First-principles data

Compound	Symmetry	Functional	Result
Au₂Ga₂Bi	I4/mmm, No. 139	DFT-r2SCAN	450 nm reflectance 70 %; 550 nm reflectance 72 %; 633 nm reflectance 71 %; 650 nm reflectance 72 %
Sr₂Ca₆Ni	Fm3̄m, No. 225	DFT-r2SCAN	DOS at EF 0.59 per eV per atom